Calculated properties

pristine Cu$_2$O (111) facet, surface O atom (bonded to 3 Cu, and to Si of the adsorbate; 0.1 Å above the adsorbate-free surface's top heavy atom) beside reacted SiH2I2 (split into H2ISi (on Cu and O) and I (on Cu)), at a coverage of 0.81/nm² by r2SCAN+rVV10 (remark: another termination may be more stable; the surface is metastable, as it has a lower form; includes a rearrangement of the slab; other products may be lower) => shortest O-Cu bond distance 1.90 angstrom, largest bonded O–Cu distance 2.03 angstrom, d(O–Si_ads) 1.64 angstrom